DFT results

PET-MAD-S 1.6+D3(BJ) (machine-learned potential) run on CsRb2LuI6 in R3, no. 146 finished: ΔH_f = -1.9 eV per atom
CAM-B3LYP run on Mg2Zn5Se7 in R3m, no. 160, lattice parameters set to Mg2Zn5S7 values finished: calculated minimum direct energy gap = 5.899 eV
HSE06 run on TaV3CN in Cm (remark: doubtful: it includes the strain energy of another functional's geometry) finished: ΔH_f = -0.8 eV per atom
HSE06 run on Ca2Ge2Te3Se in Pm (remark: doubtful: it includes the strain energy of another functional's geometry) finished: energy relative to the composition-weighted average of CaGeTe2 and CaGeSe2 in their R-3m forms = 13.27 meV per atom
WC run on Ti3RuZn2 in P4/mmm, no. 123 finished: D(E) averaged from about 0.4 eV below to about 0.4 eV above E_F = 0.622 states/eV per atom
r2SCAN+D4 run on B3 beryllium sulfide finished: average high-frequency dielectric constant = 4.965, n_∞ (orientational average) = 2.228, Δn (n_e − n_o) = 0.000
PBEsol run on calcium pyrovanadate in C2/m, no. 12 finished: softest optical mode frequency at q = 0 (negative if unstable) = 117.7 cm-1, average high-frequency dielectric constant = 3.772, n_∞ (orientational average) = 1.942
r²SCAN run on CsRbTe in F-43m, no. 216 finished: ΔH_f = -1.2 eV per atom
r²SCAN run on Ta7Mo in P4/mmm, no. 123 finished: volume per atom = 18 A^3/atom
MACE-MPA-0 (machine-learned potential) run on Sc2TaC2 in C2/c (remark: without LO-TO splitting) finished: ω_max(Γ) = 646 cm-1
PBEsol run on Hf2ZrMoSi2 in Fmm2, no. 42 finished: ΔH_f = -0.7 eV per atom
r²SCAN run on Ca2Co2BSi in Immm finished: volume per atom = 18 A^3/atom
optB88-vdW run on Nb6PtAg in Pm-3, no. 200 finished: ΔH_f = -0.1 eV per atom
PET-OMAD-S (machine-learned potential) run on Sr2MgNSb in P4/mmm, no. 123 (remark: doubtful: the cell and its end members may not have kept one structure) finished: energy relative to the composition-weighted average of Sr3NSb and Mg3NSb in their Pm-3m forms = 18.00 meV per atom
HSE06 run on Hf3SeS2 in Cmcm, no. 63 finished: calculated band gap E_g = 0.0 eV
r²SCAN run on Fe2AlSi in P4/mmm, no. 123, biaxially strained by -3.6% in the (100) plane, cell otherwise fixed finished: softest optical mode frequency at q = 0 (negative if unstable) = 253.3 cm-1
HSE06 run on HfZrCSe in R3m, no. 160 finished: calculated band gap E_g = 0.0 eV
HSE06 run on CsRbAg2Te2 in P-3m1, no. 164 finished: ΔH_f = -0.8 eV per atom
PBEsol run on TaZrCN in R3m finished: ρλ figure of merit for basal-plane transport = 8.044 10⁻¹⁶ Ω m², ρλ figure of merit for c-axis transport = 12.94 10⁻¹⁶ Ω m²
HSE06+D3(BJ) run on Ge2SnS2Se4 in P3m1 finished: calculated band gap E_g = 0.6 eV
HSE06 run on Ba2AuIn3 in Cm finished: softest optical mode frequency at q = 0 (negative if unstable) = 33.71 cm-1
PET-OMat-S (machine-learned potential) run on zinc-blende GaAs in F-43m, +1.5% shear strain between [110] and [001] finished: ΔE vs. the undeformed cell = 0.883 meV per atom, σ_shear = 0.759 GPa
PBEsol run on ordered In0.6Ga0.4P in Imm2, no. 44 (remark: without LO-TO splitting) finished: ω_max(Γ) = 362 cm-1
r²SCAN run on In3Ga3Sb2P4 in Cm, no. 8 finished: minimum first-shell coordination distance d_min of Sb = 2.602 Å, longest center-to-vertex distance in the Sb coordination polyhedron = 2.816 Å